DFT results

NH$_3$* → NH$_2$* + H* on Ir(211) precovered with 9.1 NH/nm², in-plane cell area 1.09 nm² by harmonic transition-state theory on rev-vdW-DF2 (remark: this method missed its lab check on clean surfaces' barriers; the layer rearranges into a higher form than its reference, and a lower one may exist) -> log10 of the site-normalized backward rate constant in s⁻¹ at unit coverages, 300 °C 5.2
ligand-dissociation step Ru(cyclo[CH$_2$CHCHCHCHCH])(CO)$_3$* ⟶ Ru(CO)$_3$* + cyclo[CH$_2$CHCHCHCHCH]* at the Ru(0001) surface by harmonic transition-state theory on r²SCAN+rVV10//rev-vdW-DF2 (remark: the same calculation in rev-vdW-DF2 missed its lab check on barriers; a ligand is bound by another atom than usual; the saddle is mainly another motion than the bond's breaking) -> log10 of the site-normalized backward rate constant in s⁻¹ at unit coverages, 300 °C 2.7
Langmuir–Hinshelwood step Al(CH$_3$)$_3$Cl* + Rh(PF$_3$)$_2$* → Rh(CH$_3$)(PF$_3$)$_2$* + Al(CH$_3$)$_2$Cl* on Rh(100) by harmonic transition-state theory on optB88-vdW//rev-vdW-DF2 (remark: the same calculation in rev-vdW-DF2 missed its lab check on barriers; a bond is so stretched that an adsorbate may be little more than its pieces; only an estimate, as no saddle converged) -> log10 of the site-normalized backward rate constant in s⁻¹ at unit coverages, 300 °C -1.0
the reaction SiI* + H* → HI* + Si* on Si-terminated TaSi2(10-12) precovered with 7.9 Si per nm², 1.53 nm² cell by harmonic transition-state theory on RPBE//rev-vdW-DF2 -> log10 of the site-normalized backward rate constant in s⁻¹ at unit coverages, 300 °C 10.9
reaction MoCp2Cl2* + AlH2* → MoCp2Cl* + AlH2Cl* on Mo(110) by harmonic transition-state theory on RPBE//rev-vdW-DF2 (remark: an adsorbate's ring lies on the surface, and has nearly left its metal; the path may rise further; the barrier may be far too high, as the path may not begin at the reactant's lowest pose; only an estimate, as no saddle converged) -> log10 of the site-normalized backward rate constant in s⁻¹ at unit coverages, 300 °C -16.2
reaction SiH3Cl* → SiH2Cl* + H* on Si-terminated tetragonal MoSi2(112) precovered with 3.6 (Cp) per nm², in-plane cell area 1.65 nm² by harmonic transition-state theory on RPBE//rev-vdW-DF2 (remark: the layer rearranges into a higher form than its reference, and a lower one may exist; the search may have missed a lower arrangement of the layer) -> log10 of the site-normalized backward rate constant in s⁻¹ at unit coverages, 300 °C 5.1, log10 of the reactive uptake coefficient at 300 °C, excluding site blocking by the layer -18.0
reaction C6H6* → cyclo[CCHCHCHCHCH]* + H* on Si-terminated tetragonal WSi2(112) precovered with 14.5 Si per nm², in-plane cell area 1.24 nm² by harmonic transition-state theory on r²SCAN+rVV10//rev-vdW-DF2 (remark: the same calculation in rev-vdW-DF2 missed its lab check on clean surfaces' barriers; the surface itself rearranges; the layer rearranges into a lower form than its reference; the search may have missed a lower arrangement of the layer) -> log10 of the site-normalized backward rate constant in s⁻¹ at unit coverages, 300 °C -3.1
reaction SiH3Cl* → SiH2Cl* + H* on Si-terminated MnP-type RhSi(011) (axes b < a < c) precovered with 4.4 CH2CHCH2 per nm², in-plane cell area 1.58 nm² by harmonic transition-state theory on r²SCAN+rVV10//rev-vdW-DF2 (remark: the same calculation in rev-vdW-DF2 missed its lab check on clean surfaces' barriers; the layer rearranges into a higher form than its reference, and a lower one may exist; DFT didn't follow the whole path) -> log10 of the site-normalized backward rate constant in s⁻¹ at unit coverages, 300 °C -1.2, log10 of the reactive uptake coefficient at 300 °C, excluding site blocking by the layer -7.4
Si$_3$H$_8$* → SiH$_3$SiH$_2$* + SiH$_3$* on acac-precovered (1.9 nm⁻²) Ni/Si-terminated NiSi(111), 1.54 nm² cell, acac: acetylacetonate by harmonic transition-state theory on r²SCAN+rVV10//rev-vdW-DF2 (remark: the same calculation in rev-vdW-DF2 missed its lab check on clean surfaces' barriers; the surface itself rearranges; only an estimate, as no saddle converged) -> log10 of the site-normalized backward rate constant in s⁻¹ at unit coverages, 300 °C -4.8, log10 of the reactive uptake coefficient at 300 °C, excluding site blocking by the layer -6.2
the reaction Cu(hfac)(vtms)* → Cu(CF3C(O)CC(CF3)O)(vtms)* + H* on Al/Cu-terminated θ-CuAl2(101), hfac: hexafluoroacetylacetonate, vtms: vinyltrimethylsilane, SiC5H12 by harmonic transition-state theory on optB88-vdW//rev-vdW-DF2 (remark: the same calculation in rev-vdW-DF2 missed its lab check on barriers; a bond is so stretched that an adsorbate may be little more than its pieces; a much lower path may exist) -> log10 of the site-normalized backward rate constant in s⁻¹ at unit coverages, 300 °C -0.5
reaction NH$_3$* + O* → NH$_2$* + OH* on the Si/Ti-terminated Ti$_5$Si$_3$(0001) surface by harmonic transition-state theory on rev-vdW-DF2 (remark: this method missed its lab check on barriers; the program warned about an electronic state) -> log10 of the site-normalized backward rate constant in s⁻¹ at unit coverages, 300 °C 3.2
the reaction Ru(cyclo[CCHCHCHCH])* → Ru* + cyclo[CCHCHCHCH]* on Ru/Si-terminated CsCl-type RuSi(110) precovered with 14.4 Si per nm², 0.97 nm² cell by harmonic transition-state theory on optB88-vdW//rev-vdW-DF2 (remark: the same calculation in rev-vdW-DF2 missed its lab check on clean surfaces' barriers; the surface itself rearranges; the layer rearranges into a higher form than its reference, and a lower one may exist; only an estimate, as no saddle converged) -> log10 of the site-normalized backward rate constant in s⁻¹ at unit coverages, 300 °C -3.4
Mo$_3$Si(110) surface reaction MoOCl$_3$* → MoOCl$_2$* + Cl* (Si-terminated slab, 17.7 at./nm² of preadsorbed Si), in-plane cell area 1.35 nm² by harmonic transition-state theory on RPBE//rev-vdW-DF2 (remark: the surface itself rearranges; the layer rearranges into a higher form than its reference, and a lower one may exist; the search may have missed a lower arrangement of the layer; only an estimate, as no saddle converged) -> log10 of the site-normalized backward rate constant in s⁻¹ at unit coverages, 300 °C 3.9, log10 of the probability of reaction per surface impingement from the gas at 300 °C -0.1
reaction AlH(CH$_3$)$_2$* → AlH(CH$_3$)* + CH$_3$* on Al-terminated RuAl(100) precovered with 11.2 CO per nm², in-plane cell area 1.07 nm² by harmonic transition-state theory on r²SCAN+rVV10//rev-vdW-DF2 (remark: the same calculation in rev-vdW-DF2 missed its lab check on clean surfaces' barriers; the layer rearranges into a higher form than its reference, and a lower one may exist; an adsorbed state may be short-lived; the barrier may be too low, as DFT didn't follow the whole path) -> log10 of the site-normalized backward rate constant in s⁻¹ at unit coverages, 300 °C 4.7
AlH(CH$_3$)$_2$Cl* dissociation to AlH(CH$_3$)Cl* + CH$_3$* on NiAl(100)-Al by harmonic transition-state theory on rev-vdW-DF2 (remark: this method missed its lab check on barriers; the path may not begin at the reactant's pose; no saddle, as the path falls straight to the products) -> log10 of the site-normalized backward rate constant in s⁻¹ at unit coverages, 300 °C 7.3
SiHCl$_3$* → SiHCl$_2$* + Cl* on Si-terminated PtSi(011) (b < a < c) with 15.8 Si nm⁻² preadsorbed, in-plane cell area 1.58 nm² by harmonic transition-state theory on r²SCAN+rVV10//rev-vdW-DF2 (remark: the same calculation in rev-vdW-DF2 missed its lab check on clean surfaces' barriers; the surface itself rearranges; the layer rearranges into a lower form than its reference; the layer rearranges into a higher form than its reference, and a lower one may exist; the search may have missed a lower arrangement of the layer; the saddle is mainly another motion than the bond's breaking) -> log10 of the site-normalized backward rate constant in s⁻¹ at unit coverages, 300 °C -0.9
dissociation of adsorbed CoCl$_2$ into adsorbed CoCl and Cl on C$_2$H$_5$-precovered Al/Co-terminated CoAl(110) (5.5 C$_2$H$_5$/nm²), in-plane cell area 0.91 nm² by harmonic transition-state theory on RPBE//rev-vdW-DF2 (remark: the program warned about an electronic state; the layer rearranges into a higher form than its reference, and a lower one may exist; the saddle has no imaginary mode on a rigid slab; the search may have missed a lower arrangement of the layer) -> log10 of the site-normalized backward rate constant in s⁻¹ at unit coverages, 300 °C 5.3
reaction Ni(dmap)2* + O* → Ni(CH3N(CH3)CH2C(CH3)O)(dmap)* + OH* on Ni(111), dmap: 1-dimethylamino-2-propoxide by harmonic transition-state theory on RPBE//rev-vdW-DF2 -> log10 of the site-normalized backward rate constant in s⁻¹ at unit coverages, 300 °C 5.5
transfer of one hydrogen atom from SiH$_4$* to the surface, leaving SiH$_3$*, on Co/Si-terminated CoSi(100) with Si preadsorbed at an areal density of 13.7 nm⁻², in-plane cell area 1.17 nm² by harmonic transition-state theory on RPBE//rev-vdW-DF2 -> log10 of the site-normalized backward rate constant in s⁻¹ at unit coverages, 300 °C -5.5, log10 of the probability of reaction per surface impingement from the gas at 300 °C -11.3
SiIN(CH$_3$)$_2$* → N(CH$_3$)$_2$* + SiI* on the Si/Ti-terminated C54-TiSi$_2$(131) surface, indexed with a < b < c by harmonic transition-state theory on rev-vdW-DF2 (remark: this method missed its lab check on barriers; the barrier may be far too high, as the path may not begin at the reactant's lowest pose) -> log10 of the site-normalized backward rate constant in s⁻¹ at unit coverages, 300 °C -1.3
reaction ZrF$_4$* + H* → ZrF$_3$* + HF* on Al-terminated D023-ZrAl$_3$(110) by harmonic transition-state theory on rev-vdW-DF2 (remark: this method missed its lab check on barriers) -> log10 of the site-normalized backward rate constant in s⁻¹ at unit coverages, 300 °C 8.8
bond scission in MoN(PF$_3$)* to give MoN* and PF$_3$* on a β-Mo$_2$N(001) slab terminated by Mo and N atoms by harmonic transition-state theory on optB88-vdW//rev-vdW-DF2 (remark: the same calculation in rev-vdW-DF2 missed its lab check on barriers; no saddle was found on the path) -> log10 of the site-normalized backward rate constant in s⁻¹ at unit coverages, 300 °C 11.2
the reaction Cu(Cp)* + O* → Cu(cyclo[CCHCHCHCH])* + OH* on Cu(111) by harmonic transition-state theory on optB88-vdW//rev-vdW-DF2 (remark: the same calculation in rev-vdW-DF2 missed its lab check on barriers; an adsorbate's ring lies on the surface, and has nearly left its metal) -> log10 of the site-normalized backward rate constant in s⁻¹ at unit coverages, 300 °C 6.4
reaction of adsorbed Ta(CH$_3$)$_3$(NH$_2$)Cl$_2$ with adsorbed H to form adsorbed Ta(CH$_3$)$_2$(NH$_2$)Cl$_2$ and CH$_4$ on the N-terminated (10-11) surface of ε-TaN by harmonic transition-state theory on rev-vdW-DF2 (remark: this method missed its lab check on barriers; a bond is so stretched that an adsorbate may be little more than its pieces; the barrier may be far too high, as the path may not begin at the reactant's lowest pose; the path may not begin at the reactant's pose; no saddle, as the path falls straight to the products) -> log10 of the site-normalized backward rate constant in s⁻¹ at unit coverages, 300 °C -11.0